Compound  Space group  System  Functional  Remark  Electron effective mass [m_e]  measured
Cd₃HgZn₂Te₆  Cm, No. 8  -  DFT-PBE  -  0.04  -
Sr₂HfTiO₆  I4/m, No. 87  on the lattice of Sr2HfZrO6  DFT (r2SCAN)  -  0.89  -
ZrSSe  -  sheet, +1% biaxial strain in its plane  rSCAN  -  0.52  -
cubic perovskite caesium cadmium fluoride  -  -2.4% biaxial strain in the (001) plane  PW91  -  0.41  -
ordered Mg₀.₂₅Cd₀.₇₅Se  Amm2, No. 38  +1.5% uniaxial strain along [100]  DFT-PBE  -  0.09  -
GaAl3O6  Cm  -  DFT-PBE  -  0.36  -
Ba₂ScTaO₆  Pmm2, No. 25  -1.5% uniaxial strain along [100]  DFT-PBEsol  -  0.53  -
germanium(IV) nitride (Ge₃N₄)  I4̄3d, No. 220  -1.2% uniaxial strain along [110]  DFT-PBEsol  -  0.22  -
β-cristobalite silicon dioxide  Fd3̄m, No. 227  +3.6% uniaxial strain along [001], other dimensions held  DFT-PBE  -  0.95  SiO2 (amorphous): electron mass 0.5 m_e (film, tunnelling effective mass, thermally grown thin oxide, Fowler-Nordheim tunnelling)
WSe2  -  sheet  DFT-PBEsol  doubtful  0.58  -
TiWO₅  I4mm, No. 107  -  DFT-PBEsol  doubtful  0.37  -
beta-trisilicon tetranitride  -  +3% biaxial strain in the (11-20) plane, other dimensions held  DFT-PBEsol  -  0.50  Si3N4 (amorphous): electron mass 0.5 m_e (film, approximate value)